Zn<sub>2</sub>SeTe in P3m1, neutral Te vacancy (V<sub>Te</sub>), vs. pure elements, 36 atoms/cell | GGA-PBEsol | formation enthalpy: 2.6 eV
PbGe in F-43m, neutral Pb-on-Ge antisite (Pb<sub>Ge</sub>), Pb-rich case, periodic cell with 32 atoms | vdW-DF-C09 (remark: doubtful: it includes the strain energy of another functional's geometry) | formation enthalpy: 0.8 eV
MgLaAuAl in F-43m, neutral La-on-Al antisite (La<sub>Al</sub>), vs. pure elements, 32 atoms/cell | LAK (remark: doubtful: it includes the strain energy of another functional's geometry) | formation enthalpy: 1.2 eV
Ge<sub>5</sub>As<sub>3</sub> in Pm-3m, neutral Ge vacancy (V<sub>Ge</sub>) (next to 6 Ge), Ge-rich case, periodic cell with 32 atoms | GGA-PBEsol (remark: doubtful: it includes the strain energy of another functional's geometry) | formation enthalpy: 0.9 eV
HfSeTe in P3m1, neutral Hf vacancy, 27-atom cell, from the pure elements | rev-vdW-DF2 | formation enthalpy: 4.6 eV
BaSrTi<sub>2</sub>O<sub>6</sub> in Pm, neutral Sr-on-Ti antisite (Sr<sub>Ti</sub>), vs. pure elements, 30 atoms/cell | GGA-PBEsol | formation enthalpy: 7.5 eV
Mg<sub>2</sub>SiGeO<sub>6</sub> in Cm, neutral O vacancy (V<sub>O</sub>) (next to 1 Ge and 2 Mg), vs. pure elements, 30 atoms/cell | GGA-PBEsol (remark: doubtful: it includes the strain energy of another functional's geometry) | formation enthalpy: 3.8 eV
WTiS<sub>2</sub>Te<sub>2</sub> in P-6m2, neutral Te-on-Ti antisite (Te<sub>Ti</sub>), vs. pure elements, 24 atoms/cell | vdW-DF2 (remark: doubtful: it includes the strain energy of another functional's geometry) | formation enthalpy: 3.8 eV